DFT results

formula	theory	remark	Ea for exchange with a surface atom [eV]
a single Sb adatom on Mo(100)	GGA-PBEsol	the same calculation in r2SCAN+rVV10 missed its lab check on barriers; probably depends on the cell's size	1.714